| formula | space group | system | functional | remark | result |
|---|---|---|---|---|---|
| the gas-phase reaction TeBr2 + NH3 → TeBr(NH2) + HBr | - | - | CCSD(T)//PBE0-D3(BJ) | not checked against measurements | ΔH_298K for the reaction 53.2 kJ/mol |
| gaseous Hdmap | - | 10 Pa in 100 Pa of N2, Hdmap: 1-dimethylamino-2-propanol | unimolecular rate theory on PBE0-D3(BJ) | the same calculation in ωB97M-V missed its lab check on main-group rates; faster routes may be missing | log10 of the upper limit to the total single-step unimolecular decomposition rate in s⁻¹ at 100 °C -23.0; log10 of the upper limit to the total single-step unimolecular decomposition rate in s⁻¹ at 200 °C -13.7; log10 of the upper limit to the total single-step unimolecular decomposition rate in s⁻¹ at 300 °C -7.6; log10 of the upper limit to the total single-step unimolecular decomposition rate in s⁻¹ at 400 °C -3.3; lower bound on the temperature at which the total one-step unimolecular decomposition rate reaches 0.01 s⁻¹ 440 °C |
| gas-phase dissociative ionization e⁻ + TaCl4(dmae) → TaCl4 + dmae⁺ (rearranged) + 2 e⁻ | - | dmae: 2-dimethylaminoethoxo | ωB97M-V//ωB97X-D3(BJ) | not checked against measurements | thermochemical threshold at 0 K 9.73 eV |
| the gas-phase ion-pair formation e⁻ + BaS → Ba⁺ + S⁻ + e⁻ | - | - | CCSD(T)//ωB97X-D3(BJ) | not checked against measurements | thermochemical threshold at 0 K 7.39 eV |
| KBi2 | Fd-3m | r2SCAN structure | HSE06 + Boltzmann transport with a constant mean free path | the same calculation in r2SCAN missed its lab check; without dispersion, so weakly bound layers or chains may lie too far apart | apparent carrier conc. n_Hall at 295 K (from magnitude of avg. RH) 9.74 ×10²² cm⁻³; 295 K Hall mobility per nm of MFP 0.441 cm²/(V s) |
| Cl atom transfer from adsorbed SiCl3F to the Si-terminated (112) surface of tetragonal WSi2, leaving SiCl2F* | - | - | harmonic transition-state theory on RPBE//rev-vdW-DF2 | DFT didn't follow the whole path; the saddle is mainly another motion than the bond's breaking | common logarithm of the rate constant of the back reaction in s⁻¹ per site, at 300 °C and unit coverages -5.3; log10 of the probability of reaction per surface impingement from the gas at 300 °C -11.9 |
| self-trapped holes (a peroxide at charge +2) in amorphous In-Ga oxide (In:Ga = 1:1) | - | on atoms within a few Å of an O site at the top of the valence band, originally bonded to Ga at 1.82 Å, Ga at 1.88 Å, In at 2.26 Å | DD-PBE0 | a learned potential made the glass; not checked against measurements, and a related check on crystals missed; a single hole may be bound too weakly; one site in one model | (2+/+) CTL below the CBM 2.03 eV; (+/0) CTL below the CBM 2.56 eV; (2+/+) CTL above the VBM 1.72 eV; (+/0) CTL above the VBM 1.19 eV |
| (2×1)-reconstructed Si(100) carrying one H on every dimer atom | - | etch step (*Si)SiF3 + F2(g) → *SiF + SiF4(g) (F2 breaking the last Si-Si back bond; once the site has reacted with 2 HF), 1.18 nm² cell | r²SCAN+rVV10 | - | Si-F distance of the newly formed bond in the product 1.62 Å |